Calculated properties

DFT-PBEsol run on Mg₄SiGe₃P₂As₆ (P1, No. 1), uniaxial [001] strain of +0.75% finished: average electron effective mass = 0.14 m_0
hybrid DFT (HSE06) run on Pb₄CdSe₅ (lead cadmium selenide) (R-3m, No. 166) finished: average volume per atom = 28 Å³ per atom
DFT-PBEsol run on CaAlCl₅ (calcium aluminum chloride) (C2/c, No. 15), lattice parameters set to CaTiCl₅ values finished: calculated E_g (direct) = 3.555 eV
DFT (r2SCAN) run on tetrataenite (NiFe), uniaxial [100] strain of +3% (remark: not the ground state) finished: DOS within ~0.4 eV of E_F = 0.879 states/eV per atom, spin polarization near E_F = 7.00 %, largest on-site spin moment = 2.976 μB [lab value: unstrained Fe0.5Ni0.5 (alloy, Fm-3m): ordered moment 2.54 μB (single crystal, for Fe, 300 K, disordered, neutron scattering)]
DFT (r2SCAN) run on BaNi2Si (R3m) finished: calculated band gap = 0.0 eV
DFT-PBEsol run on beta-Al2TiO5 (Cmcm), +1.2% biaxial strain in the (001) plane finished: average electron effective mass = 2.64 m_0
DFT-PBEsol run on wurtzite InN, under biaxial strain of +1.5% in the (0001) plane finished: elastic strain energy = 5.050 meV per atom, average in-plane normal stress (+ tensile, − compressive) = 3.571 GPa
MACE-MPA-0 (machine-learned potential) run on Nb4Mn4Ni4Zn3Ga (P-43m) finished: shear modulus (VRH average) = 47.15 GPa, E_VRH = 128.2 GPa, elastic stiffness constant C11 = 175.0 GPa, elastic stiffness constant C12 = 140.9 GPa, elastic stiffness constant C44 = 90.39 GPa, ν_H = 0.360